Simulation summary

According to r²SCAN, Sr2PdHfO6 (space group Fm-3m) has an electron effective mass of 0.47 m_0.
According to r²SCAN, Au3In2Bi intermetallic (space group Cmcm, #63) has a D(EF) with spin-orbit interaction of 0.32 per eV per atom.